Simulation summary

## monoclinic BaBiO3 [C2/m], +2% biaxial strain in the (001) plane, other dimensions held
DFT-r2SCAN results
mean distance to the nearest neighbour: 2.284 Å
shortest distance from O to its first shell of neighbours: 2.148 Å
longest distance from O to its first shell of neighbours: 2.338 Å

## CrIr₃Ni₃V [P6̄m2]
DFT-r2SCAN results
mean distance to the nearest neighbour: 2.564 Å
lattice constant a: 5.310 Å
lattice constant c: 4.122 Å
mean distance from the Ni site to its 12 nearest neighbours: 2.610 Å

## hcp Fe [P6₃/mmc], +1.5% biaxial (112̄0) strain at constant perpendicular cell length
DFT-r2SCAN results
mean distance to the nearest neighbour: 2.410 Å
shortest distance from Fe to its first shell of neighbours: 2.410 Å
longest distance from Fe to its first shell of neighbours: 2.461 Å

## CdSSeSn [P6̄m2], constrained to the CdPbSSe lattice
DFT-HSE06 results
mean distance to the nearest neighbour: 2.888 Å
mean distance from the Sn site to its 6 nearest neighbours: 2.997 Å

## ScAsS3Se [P1], on the lattice of GaAsS3Se
DFT-r2SCAN results
mean distance to the nearest neighbour: 2.247 Å
mean distance from the Sc site to its 4 nearest neighbours: 2.498 Å

## AlAsBi₂Ga₂ [P3m1], constrained to the Ga₂AlAsSb₂ lattice
DFT-r2SCAN results
mean distance to the nearest neighbour: 2.549 Å
mean distance from the Bi site to its 4 nearest neighbours: 2.647 Å

## BaMgIn3 [I-4m2], +1% biaxial strain in the (001) plane, other dimensions held
DFT-r2SCAN results
mean distance to the nearest neighbour: 3.094 Å
shortest distance from Ba to its first shell of neighbours: 3.744 Å
longest distance from Ba to its first shell of neighbours: 3.987 Å

## cubic Al₃Ti, +3% shear, axes [110] and [001]
DFT-r2SCAN results
mean distance to the nearest neighbour: 2.767 Å
shortest distance from Al to its first shell of neighbours: 2.767 Å
longest distance from Al to its first shell of neighbours: 2.827 Å